{"compound": "Fr5CuO2Te", "space_group": "P4/mmm", "system": "-1% biaxial strain in the (110) plane", "method": "r²SCAN", "computed minimum direct energy gap [eV]": 0.552}
{"compound": "BaSrCdAs2", "space_group": "Cmc2_1, no. 36", "system": "(001)-plane biaxial strain: -1%", "method": "PET-OMat-S (machine-learned potential)", "remark": "without LO-TO splitting", "highest optical phonon frequency at Γ [cm-1]": 169}
{"compound": "Mg2InHf3Ir6", "space_group": "Immm", "method": "PBEsol", "cell volume per atom [Å^3/atom]": 16.1}
{"compound": "ScTaN2O", "space_group": "Ima2, no. 46", "method": "r²SCAN", "electron band mass [mₑ]": 0.41}
{"compound": "HfS", "space_group": "I4_1md, no. 109", "system": "-3% equibiaxial strain in (001), other strain components zero", "method": "r²SCAN", "remark": "without LO-TO splitting", "highest optical phonon frequency at Γ [cm-1]": 385}
{"compound": "Zr2N2Te", "space_group": "P6_3/mmc, no. 194", "system": "(0001)-plane biaxial strain: -2%", "method": "PBEsol", "cell volume per atom [Å^3/atom]": 15.9}
{"compound": "Sr2ScAlO6", "space_group": "Fm-3m, no. 225", "method": "MACE-MPA-0 (machine-learned potential)", "cell volume per atom [Å^3/atom]": 12.8}
{"compound": "ScCoAl2", "space_group": "P4/mmm, no. 123", "method": "r²SCAN", "cell volume per atom [Å^3/atom]": 15.2}